Relaxed structures from a DFT study of interstitial Cu at the Ga core of the Lomer edge dislocation in GaP (F-43m)

They can include metastable forms and reference structures, such as a clean host or a free molecule. Learned potentials proposed many of the starting structures, and made any amorphous part.

The defect in the dipole's cell (CuGa280P280, net moment 1 μB), relaxed in r2SCAN:
561
Lattice="19.1433 -19.3605 -1.9294 19.1434 19.3605 1.9258 0 0 15.4207" pbc="T T T"
Ga 8.975 -1.093 -0.059
Ga 19.146 -17.297 0
P 21.16 -15.912 0.001
P 17.356 -15.85 -0.001
Ga 19.65 -11.76 0
Ga 23.478 -11.8 0.007
Ga 15.901 -11.663 -0.003
Ga 12.14 -11.502 -0.003
P 25.478 -10.458 0.01
P 21.587 -10.379 0.002
P 14.07 -10.252 -0.004
P 17.813 -10.326 -0.002
P 10.204 -10.245 -0.004
Ga 8.292 -6.403 -0.005
Ga 12.119 -6.41 -0.006
Ga 15.879 -6.307 -0.004
Ga 19.611 -6.226 -0.002
Ga 23.467 -6.211 0.001
Ga 27.389 -6.143 0.002
Ga 31.314 -6.143 0.001
P 10.209 -5.149 -0.006
P 6.464 -5.001 -0.005
P 13.958 -5.02 -0.006
P 17.674 -4.848 -0.003
P 21.485 -4.831 -0.001
P 25.37 -4.777 0.001
P 33.333 -4.776 -0.001
P 29.352 -4.682 0
Ga 11.484 -1.221 -0.032
Ga 15.222 -0.877 -0.01
Ga 5.266 -0.791 0.01
Ga 1.433 -0.712 0.003
Ga 18.993 -0.723 -0.002
Ga 22.861 -0.671 -0.001
Ga 35.843 -0.667 -0.002
Ga 26.787 -0.582 -0.002
Ga 31.912 -0.58 -0.001
P 13.102 0.502 0.048
P 18.769 -18.643 1.927
Ga 17.579 -14.495 1.926
Ga 21.382 -14.547 1.929
P 23.393 -13.2 1.931
P 19.537 -13.125 1.927
P 15.828 -12.986 1.925
Ga 10.203 -8.956 1.923
Ga 14.064 -8.961 1.923
Ga 17.823 -8.99 1.926
Ga 21.603 -8.994 1.93
Ga 25.483 -9.03 1.936
P 8.272 -7.689 1.923
P 12.138 -7.694 1.922
P 15.944 -7.618 1.924
P 19.693 -7.589 1.928
P 23.535 -7.613 1.931
P 27.416 -7.581 1.931
Ga 10.195 -3.862 1.912
Ga 6.59 -3.671 1.905
Ga 13.834 -3.698 1.908
Ga 17.5 -3.5 1.929
Ga 21.312 -3.456 1.927
Ga 25.246 -3.376 1.929
Ga 33.458 -3.374 1.927
Ga 29.351 -3.244 1.929
P 8.476 -2.366 1.884
P 11.949 -2.397 1.927
P 4.898 -2.123 1.936
P 15.526 -2.149 1.944
P 19.306 -2.068 1.928
P 23.164 -2.035 1.928
P 35.538 -2.033 1.926
P 27.165 -1.928 1.927
P 31.536 -1.928 1.927
Ga 7.806 1.834 1.94
Ga 3.852 2.016 1.932
Ga 16.552 2.016 1.93
Ga 20.407 2.064 1.925
Ga 24.169 2.127 1.925
Ga 34.524 2.127 1.925
Ga 27.697 2.57 1.924
Ga 30.996 2.57 1.923
P 10.187 2.975 1.945
P 5.956 3.339 1.936
P 14.445 3.341 1.934
P 18.387 3.447 1.925
P 22.193 3.514 1.925
P 25.757 3.777 1.924
P 32.936 3.776 1.923
P 29.346 4.12 1.923
Ga 8.249 7.424 1.948
Ga 12.136 7.4 1.928
Ga 16.067 7.562 1.93
Ga 19.901 7.607 1.926
Ga 23.65 7.701 1.925
Ga 27.41 7.859 1.923
P 10.201 8.868 1.934
P 14.059 8.887 1.928
P 17.962 8.983 1.927
P 21.74 9.039 1.925
P 25.482 9.112 1.923
Ga 19.954 13.146 1.927
Ga 23.685 13.07 1.924
Ga 16.093 13.152 1.928
P 18.075 14.534 1.928
P 21.891 14.527 1.927
Ga 12.569 1.878 1.959
Ga 8.292 -6.395 3.847
Ga 12.113 -6.399 3.844
Ga 15.867 -6.296 3.845
P 10.204 -5.135 3.842
P 6.469 -4.988 3.836
P 13.946 -5.003 3.84
Ga 8.985 -1.163 3.849
P 23.613 11.753 3.85
Ga 19.153 -17.296 3.855
P 17.361 -15.851 3.854
P 21.169 -15.914 3.856
Ga 19.654 -11.761 3.855
Ga 23.487 -11.806 3.858
Ga 15.902 -11.663 3.852
Ga 12.14 -11.502 3.851
P 25.49 -10.469 3.861
P 21.593 -10.384 3.855
P 14.071 -10.252 3.851
P 17.815 -10.328 3.852
P 10.204 -10.244 3.851
Ga 19.606 -6.223 3.855
Ga 23.465 -6.21 3.858
Ga 27.389 -6.144 3.859
Ga 31.314 -6.145 3.857
P 17.668 -4.845 3.856
P 21.481 -4.829 3.855
P 25.369 -4.778 3.857
P 33.332 -4.777 3.855
P 29.352 -4.685 3.856
Ga 11.405 -1.151 3.865
Ga 5.298 -0.784 3.862
Ga 15.108 -0.779 3.853
Ga 1.445 -0.711 3.858
Ga 18.968 -0.713 3.853
Ga 22.852 -0.668 3.854
Ga 35.849 -0.667 3.853
Ga 26.784 -0.58 3.854
Ga 31.913 -0.579 3.854
P 7.401 0.522 3.866
P 12.998 0.527 3.856
P 3.497 0.672 3.86
P 16.911 0.672 3.853
P 20.785 0.718 3.853
P 24.659 0.801 3.853
P 34.037 0.8 3.853
P 28.229 1.294 3.853
P 30.466 1.293 3.851
Ga 10.201 4.45 3.881
Ga 6.136 4.72 3.865
Ga 14.268 4.728 3.865
Ga 18.17 4.816 3.854
Ga 21.971 4.87 3.853
Ga 25.658 5.097 3.852
Ga 33.036 5.096 3.851
Ga 29.347 5.365 3.851
P 8.239 5.962 3.866
P 12.163 5.961 3.862
P 16.158 6.163 3.856
P 20.014 6.239 3.852
P 23.722 6.378 3.852
P 27.417 6.578 3.851
P 31.277 6.577 3.85
Ga 10.207 10.316 3.862
Ga 14.067 10.324 3.857
Ga 17.953 10.372 3.855
Ga 21.734 10.379 3.852
Ga 25.489 10.404 3.85
P 16.017 11.745 3.856
P 12.14 11.779 3.858
P 19.863 11.778 3.854
Ga 18.252 15.91 3.856
Ga 22.074 15.88 3.857
P 20.254 17.298 3.856
P 18.771 -18.643 5.782
Ga 17.58 -14.495 5.781
Ga 21.384 -14.548 5.783
P 23.397 -13.202 5.785
P 19.539 -13.126 5.781
P 15.829 -12.986 5.779
Ga 10.203 -8.951 5.776
Ga 14.061 -8.957 5.776
Ga 17.819 -8.986 5.776
Ga 21.604 -8.996 5.781
Ga 25.489 -9.039 5.788
P 8.273 -7.683 5.776
P 12.136 -7.687 5.773
P 15.94 -7.612 5.773
P 19.695 -7.592 5.778
P 23.539 -7.618 5.784
P 27.417 -7.583 5.787
Ga 10.204 -3.863 5.776
Ga 6.572 -3.7 5.778
Ga 13.838 -3.702 5.773
Ga 17.481 -3.48 5.776
Ga 21.305 -3.452 5.781
Ga 25.244 -3.374 5.783
Ga 33.459 -3.373 5.782
Ga 29.351 -3.243 5.782
P 8.448 -2.411 5.772
P 11.963 -2.412 5.774
P 4.904 -2.123 5.786
P 15.506 -2.125 5.771
P 19.299 -2.063 5.779
P 23.16 -2.033 5.781
P 35.54 -2.032 5.781
P 27.164 -1.928 5.781
P 31.537 -1.928 5.781
Ga 7.84 1.84 5.793
Ga 12.557 1.848 5.785
Ga 3.867 2.018 5.787
Ga 16.542 2.022 5.78
Ga 20.402 2.065 5.78
Ga 24.168 2.128 5.78
Ga 34.527 2.127 5.78
Ga 27.697 2.57 5.78
Ga 30.997 2.57 5.779
P 10.203 2.978 5.801
P 5.974 3.334 5.789
P 14.432 3.334 5.783
P 18.384 3.448 5.78
P 22.191 3.513 5.779
P 25.757 3.777 5.779
P 32.937 3.775 5.778
P 29.347 4.12 5.779
Ga 8.267 7.406 5.796
Ga 12.144 7.41 5.791
Ga 16.069 7.559 5.784
Ga 19.901 7.606 5.78
Ga 23.651 7.702 5.779
Ga 27.41 7.859 5.778
P 10.205 8.868 5.79
P 14.065 8.892 5.787
P 17.962 8.982 5.782
P 21.74 9.039 5.779
P 25.482 9.113 5.778
Ga 19.955 13.146 5.782
Ga 23.693 13.076 5.771
Ga 16.092 13.15 5.784
P 18.075 14.533 5.783
P 21.891 14.526 5.783
Ga 19.149 -17.297 7.71
P 17.359 -15.85 7.709
P 21.166 -15.914 7.71
Ga 19.651 -11.759 7.706
Ga 23.483 -11.803 7.709
Ga 15.901 -11.661 7.705
Ga 12.14 -11.5 7.705
P 25.49 -10.473 7.717
P 21.59 -10.382 7.708
P 17.813 -10.326 7.704
P 10.204 -10.242 7.704
P 14.07 -10.25 7.703
Ga 8.293 -6.397 7.706
Ga 12.116 -6.401 7.702
Ga 15.872 -6.302 7.702
Ga 19.608 -6.224 7.702
Ga 23.466 -6.211 7.709
Ga 27.389 -6.143 7.712
Ga 31.314 -6.143 7.712
P 10.206 -5.14 7.705
P 6.46 -5.003 7.709
P 13.954 -5.013 7.699
P 17.671 -4.847 7.695
P 21.483 -4.83 7.706
P 25.369 -4.778 7.71
P 33.333 -4.776 7.71
P 29.352 -4.682 7.711
Ga 8.993 -1.172 7.702
Ga 11.415 -1.173 7.704
Ga 5.303 -0.786 7.713
Ga 15.11 -0.785 7.695
Ga 1.448 -0.71 7.712
Ga 18.969 -0.712 7.706
Ga 22.853 -0.668 7.708
Ga 35.85 -0.666 7.708
Ga 26.784 -0.581 7.708
Ga 31.914 -0.579 7.708
P 7.409 0.517 7.713
P 13.001 0.516 7.698
P 3.502 0.671 7.713
P 16.912 0.669 7.703
P 20.787 0.717 7.707
P 24.66 0.802 7.707
P 34.039 0.8 7.707
P 28.23 1.293 7.707
P 30.466 1.293 7.706
Ga 10.208 4.443 7.73
Ga 6.14 4.715 7.717
Ga 14.272 4.723 7.706
Ga 18.172 4.817 7.707
Ga 21.973 4.869 7.707
Ga 25.659 5.097 7.706
Ga 33.036 5.096 7.706
Ga 29.347 5.365 7.706
P 8.245 5.955 7.725
P 12.167 5.957 7.719
P 16.159 6.162 7.71
P 20.016 6.24 7.707
P 23.724 6.379 7.706
P 27.417 6.579 7.705
P 31.278 6.577 7.705
Ga 10.207 10.311 7.72
Ga 14.067 10.322 7.717
Ga 17.955 10.372 7.709
Ga 21.739 10.383 7.704
Ga 25.491 10.408 7.704
P 16.017 11.744 7.713
P 12.14 11.777 7.716
P 19.864 11.778 7.709
P 23.617 11.759 7.701
Ga 18.253 15.91 7.71
Ga 22.076 15.884 7.711
P 20.257 17.299 7.711
P 18.763 -18.644 9.636
Ga 17.575 -14.494 9.635
Ga 21.372 -14.547 9.636
P 23.382 -13.194 9.635
P 19.531 -13.122 9.635
P 15.826 -12.983 9.633
Ga 10.203 -8.955 9.633
Ga 14.064 -8.96 9.631
Ga 17.823 -8.99 9.632
Ga 21.604 -8.995 9.635
Ga 25.485 -9.036 9.64
P 8.272 -7.688 9.633
P 12.138 -7.693 9.629
P 15.945 -7.618 9.629
P 19.695 -7.591 9.631
P 23.537 -7.616 9.637
P 27.416 -7.582 9.64
Ga 10.206 -3.863 9.634
Ga 6.576 -3.693 9.639
Ga 13.842 -3.707 9.627
Ga 17.502 -3.499 9.62
Ga 21.313 -3.456 9.633
Ga 25.247 -3.376 9.637
Ga 33.459 -3.373 9.636
Ga 29.352 -3.243 9.638
P 8.455 -2.402 9.638
P 11.967 -2.412 9.634
P 15.533 -2.155 9.598
P 4.902 -2.123 9.639
P 19.31 -2.069 9.629
P 23.167 -2.035 9.635
P 35.539 -2.032 9.635
P 27.167 -1.928 9.636
P 31.537 -1.928 9.636
Ga 7.823 1.824 9.646
Ga 12.584 1.846 9.613
Ga 3.861 2.015 9.641
Ga 16.558 2.015 9.629
Ga 20.41 2.064 9.634
Ga 24.171 2.127 9.635
Ga 34.526 2.127 9.635
Ga 27.698 2.57 9.635
Ga 30.997 2.57 9.633
P 5.968 3.332 9.643
P 14.449 3.332 9.631
P 18.392 3.448 9.633
P 22.195 3.514 9.634
P 25.759 3.778 9.634
P 32.937 3.776 9.633
P 29.348 4.12 9.634
Ga 16.072 7.563 9.634
Ga 19.905 7.609 9.632
Ga 23.652 7.704 9.633
Ga 27.411 7.861 9.632
P 10.204 8.86 9.65
P 14.06 8.884 9.646
P 17.965 8.984 9.635
P 21.743 9.043 9.633
P 25.483 9.115 9.631
Ga 19.954 13.146 9.637
Ga 23.686 13.068 9.635
Ga 16.093 13.152 9.639
P 18.075 14.534 9.638
P 21.891 14.526 9.637
P 10.209 2.949 9.652
Ga 8.266 7.396 9.655
Ga 12.138 7.392 9.654
Ga 15.186 -0.839 11.518
P 13.098 0.446 11.484
Ga 14.282 4.734 11.537
Ga 19.129 -17.297 11.564
P 21.128 -15.908 11.565
P 17.344 -15.848 11.563
Ga 19.65 -11.76 11.564
Ga 23.48 -11.804 11.566
Ga 15.901 -11.663 11.562
Ga 12.14 -11.502 11.561
P 25.484 -10.467 11.568
P 21.589 -10.381 11.564
P 14.071 -10.251 11.56
P 17.813 -10.327 11.561
P 10.204 -10.244 11.56
Ga 8.291 -6.401 11.562
Ga 12.118 -6.409 11.557
Ga 15.88 -6.308 11.557
Ga 19.612 -6.227 11.559
Ga 23.468 -6.212 11.564
Ga 27.389 -6.144 11.567
Ga 31.314 -6.144 11.566
P 10.208 -5.148 11.557
P 6.464 -5 11.567
P 13.959 -5.022 11.55
P 17.676 -4.851 11.552
P 21.485 -4.831 11.562
P 25.37 -4.778 11.565
P 33.333 -4.776 11.564
P 29.352 -4.684 11.565
Ga 11.424 -1.168 11.562
Ga 8.991 -1.145 11.561
Ga 5.291 -0.785 11.564
Ga 1.44 -0.712 11.566
Ga 18.994 -0.722 11.557
Ga 22.863 -0.671 11.562
Ga 35.846 -0.667 11.562
Ga 26.789 -0.581 11.563
Ga 31.912 -0.579 11.563
P 7.38 0.522 11.578
P 3.486 0.668 11.567
P 16.947 0.66 11.551
P 20.804 0.715 11.56
P 24.668 0.8 11.562
P 34.035 0.799 11.562
P 28.231 1.294 11.563
P 30.467 1.294 11.561
Ga 10.18 4.386 11.586
Ga 6.115 4.719 11.567
Ga 18.181 4.818 11.557
Ga 21.977 4.87 11.561
Ga 25.66 5.098 11.561
Ga 33.034 5.097 11.56
Ga 29.347 5.366 11.56
P 8.236 5.939 11.587
P 12.154 5.925 11.59
P 16.168 6.169 11.561
P 20.021 6.244 11.56
P 23.726 6.38 11.561
P 27.418 6.58 11.559
P 31.277 6.58 11.559
Ga 10.206 10.313 11.572
Ga 14.068 10.323 11.569
Ga 17.953 10.371 11.565
Ga 21.735 10.38 11.563
Ga 25.489 10.405 11.561
P 16.017 11.745 11.567
P 12.14 11.777 11.569
P 19.863 11.777 11.564
P 23.613 11.753 11.563
Ga 18.253 15.91 11.565
Ga 22.076 15.883 11.564
P 20.256 17.298 11.564
Ga 13.072 1.674 13.438
P 18.758 -18.643 13.493
Ga 17.573 -14.495 13.492
Ga 21.368 -14.547 13.494
P 23.374 -13.19 13.5
P 19.528 -13.122 13.493
P 15.825 -12.984 13.49
Ga 10.204 -8.957 13.489
Ga 14.066 -8.962 13.488
Ga 17.824 -8.99 13.49
Ga 21.604 -8.995 13.493
Ga 25.485 -9.034 13.496
P 8.272 -7.691 13.489
P 12.139 -7.695 13.486
P 15.945 -7.618 13.488
P 19.695 -7.59 13.49
P 23.537 -7.615 13.493
P 27.415 -7.581 13.495
Ga 10.207 -3.877 13.486
Ga 6.577 -3.687 13.495
Ga 13.859 -3.73 13.481
Ga 17.511 -3.507 13.482
Ga 21.317 -3.458 13.49
Ga 25.248 -3.376 13.493
Ga 33.458 -3.373 13.492
Ga 29.352 -3.243 13.492
P 8.469 -2.401 13.48
P 11.98 -2.437 13.467
P 15.537 -2.163 13.462
P 4.9 -2.122 13.495
P 19.313 -2.07 13.488
P 23.168 -2.035 13.491
P 35.538 -2.032 13.491
P 27.167 -1.929 13.491
P 31.536 -1.928 13.491
Ga 7.683 1.876 13.504
Ga 3.807 2.018 13.496
Ga 16.643 2.006 13.482
Ga 20.438 2.06 13.489
Ga 24.182 2.126 13.49
Ga 34.517 2.126 13.49
Ga 27.701 2.57 13.49
Ga 30.995 2.57 13.489
P 5.863 3.36 13.499
P 14.584 3.392 13.488
P 18.44 3.458 13.49
P 22.212 3.516 13.489
P 25.764 3.779 13.489
P 32.933 3.778 13.488
P 29.348 4.122 13.489
Ga 8.257 7.409 13.503
Ga 12.138 7.399 13.502
Ga 16.066 7.561 13.493
Ga 19.901 7.606 13.49
Ga 23.65 7.702 13.489
Ga 27.41 7.86 13.488
P 10.202 8.863 13.5
P 14.059 8.887 13.497
P 17.961 8.981 13.492
P 21.74 9.039 13.49
P 25.482 9.112 13.488
Ga 19.954 13.146 13.492
Ga 23.687 13.07 13.492
Ga 16.093 13.152 13.494
P 18.076 14.534 13.493
P 21.891 14.527 13.492
P 9.923 2.941 13.591
Cu 10.924 1.124 14.519
P 7.337 0.534 15.426
P 3.473 0.672 15.426
P 16.938 0.668 15.42
P 20.8 0.716 15.42
P 24.666 0.801 15.419
P 34.033 0.799 15.418
P 28.23 1.293 15.418
P 30.466 1.293 15.417
Ga 6.104 4.725 15.433
Ga 14.265 4.734 15.445
Ga 18.175 4.817 15.422
Ga 21.975 4.869 15.418
Ga 25.659 5.097 15.417
Ga 33.033 5.096 15.416
Ga 29.346 5.365 15.417
P 12.138 5.937 15.42
P 8.2 5.986 15.446
P 16.158 6.165 15.423
P 20.017 6.241 15.419
P 23.724 6.379 15.417
P 27.417 6.579 15.416
P 31.276 6.579 15.415
Ga 10.205 10.315 15.426
Ga 14.067 10.324 15.424
Ga 17.953 10.371 15.42
Ga 21.734 10.379 15.418
Ga 25.488 10.404 15.416
P 16.016 11.745 15.421
P 12.139 11.778 15.424
P 19.862 11.777 15.42
P 23.613 11.752 15.418
Ga 18.252 15.91 15.42
Ga 22.075 15.882 15.419
P 20.254 17.298 15.42
Ga 10.117 4.46 15.461
